crystal & space group & case & method & ρ$_0$ × λ (∥ c) [10⁻¹⁶ Ω m²] \\
\hline
Sr$_2$Ir$_2$InSi & P4mm & - & r2SCAN meta-GGA & 24.12 \\
Ba4CuZn & P4/mmm & - & r2SCAN meta-GGA & 25.37 \\
Zr2PtPdGa2 & P-6m2 & - & DFT (PBEsol) & 4.772 \\
SrPdZn3 & I4mm & - & r2SCAN meta-GGA & 18.60 \\
Sc$_2$Se & P6$_3$/mmc & - & DFT (PBEsol) & 10.64 \\
BaAuInGe$_2$ & I-4m2 & on the lattice of BaAuAgGe2 & r2SCAN meta-GGA & 32.45 \\
LaPtGe & I4$_1$md & - & DFT (PBEsol) & 29.57 \\
Sn$_2$C & I-4m2 & - & DFT (PBEsol) & 17.90 \\